Simulation summary

## a-InGaZnO (In:Ga:Zn = 4:2:3), O atom (bonded to 2 In, 1 Ga and 1 Zn; 3.57 Å from the defect) at an O vacancy (charge +2; the missing O was bonded to 1 In, 1 Ga and 1 Zn; nearest metals In at 2.3 Å, Zn at 2.7 Å, Zn at 2.7 Å, Ga at 3.2 Å and Ga at 3.4 Å)
r2SCAN results
remark: such values missed their lab check; a learned potential made the glass; includes a lasting rearrangement of the glass
quadrupole coupling C_Q of ¹⁷O: 3.24 MHz
field-gradient asymmetry η: 0.73

## a-InGaZnO (In:Ga:Zn = 1:3:6), O atom (bonded to 1 In, 2 Ga and 1 Zn; 3.01 Å from the defect) at an O vacancy holding one H (charge +1; as H on metal; the missing O was bonded to 2 Ga and 2 Zn; nearest metals Zn at 1.8 Å, Ga at 1.9 Å, Ga at 2.4 Å, Zn at 2.4 Å and Ga at 3.5 Å)
HSE06 on r²SCAN geometries results
remark: such values missed their lab check; a learned potential made the glass
quadrupole coupling C_Q of ¹⁷O: -1.70 MHz

## RuF5* → RuF4* + F* on the Al-terminated RuAl(100) surface with 5.6 CH3/nm² preadsorbed, 1.07 nm² cell
rev-vdW-DF2 results
remark: this method puts whole depositions too far uphill; the layer rearranges into a higher form than its reference, and a lower one may exist
reaction energy (each species adsorbed separately): -1.60 eV

## monoclinic ZrO2 (P21/c), Pd on Zr's site, net spin 1 μB at charge -3 and 0 μB at charge -4
r2SCAN results
remark: it has rearranged away from the named sites; a lower electronic state was found; one vibration describes it poorly; the host also self-traps holes; such barriers missed their lab check, and real ones can be far lower
classical capture barrier from the configuration-coordinate curves (hole capture at charge -4): 2.31 eV
Marcus capture barrier (hole capture at charge -4): 0.72 eV

## α-cristobalite SiO2(101) slab with single (Q3) silanols at a coverage of 4.9 nm⁻², W atom (in Cl3HSW; bonded to 3 Cl and S, and to O of the surface) of the adsorbed product of the step O-WCl4* + H2S → O-WCl3(SH)* + HCl (earlier: WCl5 binds at O-H and loses Cl as HCl), coverage 0.61 per nm²
r²SCAN ΔSCF on r²SCAN+rVV10 geometries results
remark: not checked against measurements; the product may have lower forms; about the mean of a spin-split line; less sure for a transition metal in a compound
core-level W 4f7/2 binding-energy shift (relative to W bonded to 6 F in gaseous WF6): -4.71 eV
initial-state part of the W 4f7/2 shift (relative to W bonded to 6 F in gaseous WF6): -2.83 eV
final-state (screening) part of the W 4f7/2 shift (relative to W bonded to 6 F in gaseous WF6): -1.88 eV

## a-InZnO (In:Zn = 1:2), O atom (bonded to 2 In and 2 Zn; 3.01 Å from the defect) at an O vacancy holding one H (charge +1; as H on metal; the missing O was bonded to 2 In and 2 Zn; nearest metals Zn at 1.9 Å, In at 2.0 Å, Zn at 2.3 Å, In at 2.4 Å and Zn at 3.3 Å)
LAK on r²SCAN geometries results
remark: such values missed their lab check; a learned potential made the glass
quadrupole coupling C_Q of ¹⁷O: 2.18 MHz

## glassy Y2Si2O7, one H2O molecule, at one cell's lowest site, centred 2.35 Å from the nearest atom of the undisturbed glass, closest contact H to O 1.63 Å
PBE0-D3(BJ) on r²SCAN+rVV10 geometries results
remark: not checked against measurements; a learned potential made the glass; for the intact gas, which may also react with the glass
solution energy (from the free gas, negative if bound): -0.86 eV

## fluorinated monoclinic ZrO2(-111), with 18.0 F per nm², reaction Zr* + F* + Htfac(g) → Zr(tfac)* + HF(g) (tfac = trifluoroacetylacetonate) at a top Zr atom (originally bonded to 6 F; already out on the surface, 6.4 Å from its lattice site), in a rebuilt form of the surface, 1.33 nm² cell
HSE06-D3(BJ)//r²SCAN+rVV10 results
remark: not checked against measurements; the surface has many rebuilt forms, and lower ones may exist; the surface is metastable, as it has a lower form
reaction energy of the ligand's uptake: -1.00 eV

## molecular N2 at an interstitial site in a-Ga-Zn-O (Ga:Zn atomic ratio 1:5), Fermi level at the conduction band minimum, against N2 gas
HISS results
remark: a learned potential made the glass; not checked against measurements; without dispersion
standard deviation over sites beside voids of the formation energy (charge 0): 0.38 eV

## a-GaZnO (Ga:Zn = 2:1), O atom (bonded to 3 Ga; 2.88 Å from the defect) at an O vacancy (charge 0; the missing O was bonded to 2 Ga and 1 Zn; nearest metals Ga at 1.4 Å, Ga at 1.6 Å, Zn at 2.4 Å, Ga at 3.1 Å and Ga at 3.3 Å)
r2SCAN results
remark: not checked against measurements; a learned potential made the glass; with the core hole its sign may differ
initial-state O 1s binding-energy shift (relative to its element's mean in the defect-free film): 0.71 eV
initial-state O 1s binding-energy shift (relative to the same atom without the defect): -0.01 eV

## C2H5* → CH3* + CH2* on the Mo/Si-terminated tetragonal MoSi2(110) surface
RPBE//rev-vdW-DF2 results
remark: not checked against measurements
reaction energy (each species adsorbed separately): 0.20 eV

## dissociation of adsorbed H2O into adsorbed OH and H on C6H6-precovered Mo(321) (1.2 C6H6 per nm²), 1.67 nm² cell
rev-vdW-DF2 results
remark: not checked against measurements
reaction energy (each species adsorbed separately): -1.64 eV

## NbP (niobium phosphide) (I4_1md, no. 109), isolated 1.09 nm thick (112) slab, 10 atomic layers, unlike faces with the top one Nb-terminated, with 3.4 Cl atoms/nm² adsorbed in an ordered layer on the top face
PBEsol on rescaled r²SCAN geometries results
remark: functionals differ widely on its moments
largest atomic magnetic moment: 0.00 μB

## reaction Rh(CH2CHCHCH2)(Cp)* → Rh(CH2CHCCH2)(Cp)* + H* on Rh(111) precovered with 5.7 NH per nm², 1.57 nm² cell
harmonic transition-state theory on r²SCAN+rVV10//rev-vdW-DF2 results
remark: the same calculation in rev-vdW-DF2 missed its lab check on clean surfaces' barriers; an adsorbate's ring lies on the surface, and has nearly left its metal; an adsorbed state may be short-lived; the slab's lower magnetic state isn't used; may be too fast, as any rise to the separated fragments isn't counted
log10 of the forward rate constant in s⁻¹ (200 °C): 1.2
log10 of the forward rate constant in s⁻¹ (300 °C): 3.2
log10 of the forward rate constant in s⁻¹ (400 °C): 4.7

## Ta2O5 (amorphous, 4.7 surface OH per nm²), surface O atom (bonded to H and Ta, and to Al of the adsorbate; 1.0 Å below the adsorbate-free surface's top heavy atom) beside the adsorbed product of the step O-AlMe(OiPr)* + H2O → O-Al(OH)(OiPr)* + CH4 (earlier: AlMe2(OiPr) monomer binds at O-H and loses Me as CH4), coverage 0.79 per nm²
r²SCAN ΔSCF on r²SCAN+rVV10 geometries results
remark: its lab check passed, but had no case like this; one small patch, and a learned potential made the glass; the surface is metastable, as it has a lower form; the product may have lower forms
core-level O 1s binding energy (from the vacuum level of the adsorbate-free surface, calibrated to one measured line): 537.03 eV
core-level O 1s binding-energy shift (relative to the substrate's own line): 1.80 eV
initial-state part of the O 1s shift (relative to the substrate's own line): 0.40 eV
final-state (screening) part of the O 1s shift (relative to the substrate's own line): 1.40 eV

## tetragonal (P42/nmc) HfO2 with Al on 6.25% of the cation sites and W on 3.12% of the cation sites, stress-free, one quasi-random Hf29Al2WO64 cell
HSE06 on r²SCAN+rVV10 geometries results
remark: the same calculation in r2SCAN+rVV10 missed its lab check; the tetragonal cell is distorted, and is tetragonal only on average
energy relative to the polar Pca21 phase: 9.9 meV per formula unit

## breakdown of Pt(CH3)(CO)2 already adsorbed on platinum (111) into Pt(CH3)(CO)* and CO*
r²SCAN+rVV10//rev-vdW-DF2 results
remark: the same calculation in rev-vdW-DF2 missed its lab check; a ligand is bound by another atom than usual
activation barrier from the adsorbed reactant: 0.15 eV

## a-GaZnO (Ga:Zn = 1:1), O atom (neighbours Ga at 1.84 Å (which has 4 O), Ga at 1.86 Å (5 O), Zn at 1.95 Å (3 O); 3.84 Å from the defect) at an O vacancy holding one H (charge 0; as H on metal; the missing O was bonded to 1 Ga and 2 Zn; nearest metals Ga at 1.7 Å, Zn at 2.0 Å, Zn at 2.1 Å, Ga at 2.9 Å and Zn at 3.3 Å)
r2SCAN results
remark: not checked against measurements; a learned potential made the glass; it may ionize in a larger cell; this form is never the stable one in HSE06
isotropic ¹⁷O hyperfine coupling: -42.7 MHz
principal ¹⁷O hyperfine value (smallest in size): -36.3 MHz
principal ¹⁷O hyperfine value (middle in size): -36.5 MHz
principal ¹⁷O hyperfine value (largest in size): -55.4 MHz

## hexagonal lanthanum oxide, substitutional nickel impurity at the lanthanum site (Ni_{La}), charge -2, spin 1/2, about C1 symmetry, nucleus: O with 1 Ni at 2.10 Å and 5 La at 2.58 to 2.84 Å, 2.1 Å from the atom with the most spin
PBEsol on HSE06 geometries results
isotropic ¹⁷O hyperfine coupling a: -29.7 MHz
axial ¹⁷O hyperfine coupling b (A∥ = a + 2b): -13.8 MHz
quadrupole coupling eQVzz/h of ¹⁷O: -2.56 MHz
net spin on the atom (in its Voronoi cell): 0.083 electrons

## CH4/NiO(100) adsorption system with a bare substrate, coverage 0.73 per nm², intact
RPBE-D3//r²SCAN+rVV10 results
remark: not checked against measurements; no Hubbard U
adsorption energy (negative if bound): -0.22 eV

## Mg/Zn(0001) (single adatom, B step, triangular microfacet)
transition-state theory on r²SCAN+rVV10 results
remark: this method missed its lab check on barriers
rate per path of hopping along the step's foot (25 °C): 4e+09 s⁻¹
rate per path of hopping along the step's foot (100 °C): 1.5e+10 s⁻¹
rate per path of hopping along the step's foot (250 °C): 7.1e+10 s⁻¹

## H-occupied O vacancy in amorphous Sn-Zn oxide with Sn:Zn = 1:1
HSE06 (relaxed in HSE06) results
remark: a learned potential made the glass; not checked against measurements
standard deviation over sites of the reaction energy per H of filling the vacancy from H2 gas (charge 0 when empty and +1 when filled, Fermi level at the conduction band minimum): 0.42 eV
standard deviation over sites of the reaction energy per H of filling the vacancy from H2 gas (charge +2 when empty and +1 when filled, Fermi level at the conduction band minimum): 0.35 eV

## SiO2 on the polar faces of 4H-SiC, C atom (bonded to 3 Si at 1.88 to 1.90 Å and 1 P at 1.89 Å; bonded to the added P; 1.4 Å into the 4H-SiC from the interface at the Si face (0001) of 4H-SiC) at a Si dangling bond (backed by three C) with P in place of the Si (charge 0; 0.6 Å into the 4H-SiC from the interface at the Si face (0001) of 4H-SiC) in a stack
HSE06 ΔSCF results
remark: atoms' shifts narrowly missed their lab check; one small model of the interface
core-level C 1s binding-energy shift (relative to the same atom without the defect): 0.37 eV

## a-GaZnO (Ga:Zn = 1:2), O atom (bonded to 1 Ga and 3 Zn; 3.72 Å from the defect) at an O vacancy holding one H (charge -1; as H on metal; the missing O was bonded to 1 Ga and 3 Zn; nearest metals Zn at 1.7 Å, Ga at 1.9 Å, Zn at 1.9 Å, Zn at 2.0 Å and Zn at 3.5 Å)
HSE06 on r²SCAN geometries results
remark: such values missed their lab check; a learned potential made the glass; it may ionize in a larger cell; metals trap two of the electrons, and in HSE06 such forms are almost never as stable as charge +1
quadrupole coupling C_Q of ¹⁷O: -3.01 MHz